Computed values

Ni2Si (dinickel silicide) in Pnma, antisite mixing between the sublattices, degree of long-range order η = 0.91, 1 for perfect order, 0 for a random alloy, no lattice vibrations, isotropic average; LDA + Kubo-Greenwood on PBEsol geometries (remark: not checked against measurements); residual resistivity 60.9 μΩ cm
Al3Sc in Pm-3m, randomly placed interstitial N atoms, 2.9 per 100 lattice sites, atoms at rest, averaged over directions; r²SCAN + Kubo-Greenwood on PBEsol geometries (remark: not checked against measurements; over 15% unsure, as the sampled cells differ); residual resistivity 43.7 μΩ cm; residual resistivity per defect concentration 15 μΩ cm per % of sites
Pd2Al3 intermetallic in P-3m1, aluminum atoms randomly occupying palladium lattice sites, 6.0 defects per 100 lattice sites, i.e. 15% of the Pd sublattice, static lattice, directionally averaged; PBEsol + Kubo-Greenwood (remark: not checked against measurements); residual resistivity 45.7 μΩ cm; residual resistivity per defect concentration 7.6 μΩ cm per % of sites
TiN (titanium nitride) in Fm-3m, randomly located titanium vacancy defects (V_Ti), 5.8 defects per 100 lattice sites, i.e. 12% of the Ti sublattice, static lattice, directionally averaged; LDA + Kubo-Greenwood on PBEsol geometries (remark: not checked against measurements); residual resistivity 62.0 μΩ cm; residual resistivity per defect concentration 11 μΩ cm per % of sites
Al3Ti (titanium trialuminide) in I4/mmm, random distribution of interstitial oxygen, D0₂₂-type, defect-to-lattice-site ratio 6.2:100, no phonons, direction-averaged; PBEsol + Kubo-Greenwood (remark: not checked against measurements); residual resistivity 99.0 μΩ cm; residual resistivity per defect concentration 16 μΩ cm per % of sites
TaC (tantalum carbide) in Fm-3m, chlorine atoms randomly occupying carbon lattice sites, 12.0 defects per 100 lattice sites, i.e. 24% of the C sublattice, static lattice, directionally averaged; LDA + Kubo-Greenwood on PBEsol geometries (remark: not checked against measurements; the lattice partly rebuilt itself on relaxing; a cell changed shape, which a film might not allow; not fully relaxed); residual resistivity 142 μΩ cm; residual resistivity per defect concentration 12 μΩ cm per % of sites
NiSi2 (nickel disilicide) in Fm-3m, phosphorus atoms randomly occupying silicon lattice sites, 5.8 defects per 100 lattice sites, i.e. 9% of the Si sublattice, static lattice, directionally averaged; LDA + Kubo-Greenwood on PBEsol geometries (remark: not checked against measurements); residual resistivity 26.4 μΩ cm; residual resistivity per defect concentration 4.6 μΩ cm per % of sites
RuAl in Pm-3m, randomly placed interstitial N atoms, 6.1 per 100 lattice sites, atoms at rest, averaged over directions; PBEsol + Kubo-Greenwood (remark: not checked against measurements); residual resistivity 28.6 μΩ cm; residual resistivity per defect concentration 4.7 μΩ cm per % of sites
TaN in P-6m2, randomly placed Si atoms on Ta sites, 11.8 per 100 lattice sites, or 24% of the Ta sites, atoms at rest, averaged over directions; LDA + Kubo-Greenwood on PBEsol geometries (remark: not checked against measurements; unreliable and perhaps mostly an artifact, as the method gives even the perfect crystal a sizable resistivity; the host has few or slow carriers, so it may be off severalfold; many defects may have changed form on relaxing); residual resistivity 532 μΩ cm; residual resistivity per defect concentration 45 μΩ cm per % of sites
MoSi2 (molybdenum disilicide) in I4/mmm, random distribution of interstitial oxygen, concentration of 12.2 per 100 host sites, no thermal vibrations, isotropic average; LDA + Kubo-Greenwood on PBEsol geometries (remark: not checked against measurements; the true value may be far higher, owing to localization; it may even be an insulator; the host has few or slow carriers, so it may be off severalfold; a cell changed shape, which a film might not allow; not fully relaxed); residual resistivity 873 μΩ cm; residual resistivity per defect concentration 72 μΩ cm per % of sites
amorphous solid Ti54Si36N10, quenched from the melt, no thermal motion; r²SCAN + Kubo-Greenwood on PBEsol geometries (remark: this method missed its lab check on glasses; a learned potential made the glass); residual resistivity 213 μΩ cm
Al3Li intermetallic in Pm-3m, antisite mixing between the sublattices, degree of long-range order η = 0.74, 1 for perfect order, 0 for a random alloy, no lattice vibrations, isotropic average; LDA + Kubo-Greenwood on PBEsol geometries (remark: not checked against measurements); residual resistivity 18.1 μΩ cm
Ir in Fm-3m, randomly placed interstitial C atoms, 12.0 per 100 lattice sites, atoms at rest, averaged over directions; PBEsol + Kubo-Greenwood (remark: not checked against measurements; spin-orbit coupling, which is left out, would probably raise it); residual resistivity 24.8 μΩ cm; residual resistivity per defect concentration 2.1 μΩ cm per % of sites
Al3Lu intermetallic in Pm-3m, aluminum atoms randomly occupying lutetium lattice sites, 5.8 defects per 100 lattice sites, i.e. 23% of the Lu sublattice, static lattice, directionally averaged; PBEsol + Kubo-Greenwood (remark: not checked against measurements); residual resistivity 42.9 μΩ cm; residual resistivity per defect concentration 7.4 μΩ cm per % of sites
Ru (ruthenium) in P63/mmc, aluminum atoms randomly occupying ruthenium lattice sites, concentration of 12.0 per 100 host sites, no thermal vibrations, isotropic average; PBEsol + Kubo-Greenwood (remark: not checked against measurements); residual resistivity 72.3 μΩ cm; residual resistivity per defect concentration 6.0 μΩ cm per % of sites
CuAl2 (copper dialuminide) in I4/mcm, copper atoms randomly occupying aluminum lattice sites, 2.9 defects per 100 lattice sites, i.e. 4% of the Al sublattice, static lattice, directionally averaged; LDA + Kubo-Greenwood on PBEsol geometries (remark: not checked against measurements); residual resistivity 5.6 μΩ cm; residual resistivity per defect concentration 2.0 μΩ cm per % of sites
TiSi2 (titanium disilicide) in Fddd, antisite mixing between the sublattices, degree of long-range order η = 0.89, 1 for perfect order, 0 for a random alloy, no lattice vibrations, isotropic average; PBEsol + Kubo-Greenwood (remark: not checked against measurements); residual resistivity 99.6 μΩ cm
Ta2N in P-3m1, randomly placed H atoms on N sites, 6.1 per 100 lattice sites, or 18% of the N sites, atoms at rest, averaged over directions; LDA + Kubo-Greenwood on PBEsol geometries (remark: not checked against measurements); residual resistivity 78.6 μΩ cm; residual resistivity per defect concentration 13 μΩ cm per % of sites
amorphous solid Rh80Al20, quenched from the melt, no thermal motion; LDA + Kubo-Greenwood on PBEsol geometries (remark: the same calculation in r2SCAN missed its lab check on glasses; one sample is partly crystalline; a learned potential made the glass); residual resistivity 94.1 μΩ cm
CoSi2 (cobalt disilicide) in Fm-3m, silicon atoms randomly occupying cobalt lattice sites, 2.9 defects per 100 lattice sites, i.e. 9% of the Co sublattice, static lattice, directionally averaged; r²SCAN + Kubo-Greenwood on PBEsol geometries (remark: not checked against measurements); residual resistivity 23.0 μΩ cm; residual resistivity per defect concentration 7.9 μΩ cm per % of sites
PtSi (platinum silicide) in Pnma, platinum atoms randomly occupying silicon lattice sites, 12.0 defects per 100 lattice sites, i.e. 24% of the Si sublattice, static lattice, directionally averaged; PBEsol + Kubo-Greenwood (remark: not checked against measurements; the perfect host distorts too; part may come from the host's own distortion; the lattice partly rebuilt itself on relaxing; a cell changed shape, which a film might not allow); residual resistivity 162 μΩ cm; residual resistivity per defect concentration 14 μΩ cm per % of sites
Mo3Si in Pm-3n, randomly placed Si vacancies, 3.1 per 100 lattice sites, or 12% of the Si sites, atoms at rest, averaged over directions; PBEsol + Kubo-Greenwood (remark: not checked against measurements; the extrapolation to zero broadening is over 20% unsure); residual resistivity 27.6 μΩ cm; residual resistivity per defect concentration 8.8 μΩ cm per % of sites
OsAl in Pm-3m, randomly placed Al atoms on Os sites, 6.1 per 100 lattice sites, or 12% of the Os sites, atoms at rest, averaged over directions; r²SCAN + Kubo-Greenwood on PBEsol geometries (remark: not checked against measurements; spin-orbit coupling, which is left out, would probably raise it); residual resistivity 63.2 μΩ cm; residual resistivity per defect concentration 10 μΩ cm per % of sites
amorphous solid VSi2, quenched from the melt, no thermal motion; r²SCAN + Kubo-Greenwood on PBEsol geometries (remark: this method missed its lab check on glasses; such Si-rich glasses come out far too low; not fully relaxed; a learned potential made the glass); residual resistivity 208 μΩ cm
NiSi (nickel monosilicide) in Pnma, carbon atoms randomly occupying silicon lattice sites, 12.0 defects per 100 lattice sites, i.e. 24% of the Si sublattice, static lattice, directionally averaged; r²SCAN + Kubo-Greenwood on PBEsol geometries (remark: not checked against measurements; many defects may have changed form on relaxing; not fully relaxed); residual resistivity 116 μΩ cm; residual resistivity per defect concentration 9.7 μΩ cm per % of sites
TiSi (titanium monosilicide) in Pnma, randomly located titanium vacancy defects (V_Ti), 6.2 defects per 100 lattice sites, i.e. 12% of the Ti sublattice, static lattice, directionally averaged; r²SCAN + Kubo-Greenwood on PBEsol geometries (remark: not checked against measurements; may be somewhat high, as the method gives the perfect crystal a resistivity too; the host has few or slow carriers, so it may be off severalfold); residual resistivity 182 μΩ cm; residual resistivity per defect concentration 29 μΩ cm per % of sites
amorphous LiAl, melt-quenched, atoms at rest; r²SCAN + Kubo-Greenwood on PBEsol geometries (remark: this method missed its lab check on glasses; a learned potential made the glass); residual resistivity 153 μΩ cm
WSi2 in I4/mmm, randomly placed Si atoms on W sites, 5.8 per 100 lattice sites, or 17% of the W sites, atoms at rest, averaged over directions; PBEsol + Kubo-Greenwood (remark: not checked against measurements; the host has few or slow carriers, so it may be off severalfold); residual resistivity 272 μΩ cm; residual resistivity per defect concentration 47 μΩ cm per % of sites
Ni2Al3 intermetallic in P-3m1, randomly located aluminum vacancy defects (V_Al), 6.0 defects per 100 lattice sites, i.e. 10% of the Al sublattice, static lattice, directionally averaged; PBEsol + Kubo-Greenwood (remark: not checked against measurements); residual resistivity 52.8 μΩ cm; residual resistivity per defect concentration 8.8 μΩ cm per % of sites
Al3Nb (niobium trialuminide) in I4/mmm, antisite mixing between the sublattices, tetragonal D0_22, chemical long-range order 0.75 (ordered: 1, random: 0), frozen lattice, mean over directions; LDA + Kubo-Greenwood on PBEsol geometries (remark: not checked against measurements; may be somewhat high, as the method gives the perfect crystal a resistivity too; the host has few or slow carriers, so it may be off severalfold); residual resistivity 232 μΩ cm
Al (aluminum) in Fm-3m, random distribution of interstitial oxygen, concentration of 2.9 per 100 host sites, no thermal vibrations, isotropic average; LDA + Kubo-Greenwood on PBEsol geometries (remark: not checked against measurements); residual resistivity 8.3 μΩ cm; residual resistivity per defect concentration 2.9 μΩ cm per % of sites
Cu (copper) in Fm-3m, silicon atoms randomly occupying copper lattice sites, concentration of 12.0 per 100 host sites, no thermal vibrations, isotropic average; PBEsol + Kubo-Greenwood (remark: not checked against measurements); residual resistivity 26.8 μΩ cm; residual resistivity per defect concentration 2.2 μΩ cm per % of sites